First-principles data

Within r2SCAN+rVV10, orthorhombic BaCeCuS3 (Cmcm) is found to have a mean Bader basin volume (Ba) of 26.3 Å³, a mean Bader basin volume (Ce) of 19.6 Å³, a mean Bader basin volume (Cu) of 13.9 Å³ and a mean Bader basin volume (S) of 28.7 Å³.